crystal  space group  system  method  result
BaNi2PAs  I4mm  -  GGA-PBEsol  heat of formation -0.76 eV atom⁻¹
R8 Si  -  (11$\bar{2}$0)-oriented surface, 7.0 Å film, hydrogen-capped  HSE  electron affinity (EA) 3.32 eV
monoclinic GaAl$_{6}$P$_{7}$  Cm  Ti$_\text{Al}$ (site 3 of 6), 1 in 18  r²SCAN  total spin moment per cell 1 μ_B; largest atomic spin magnetic moment 0.731 μ_B
Sn2BiSb3Te8  Cm  sheet, 1 layer  rev-vdW-DF2  heat of formation -0.15 eV atom⁻¹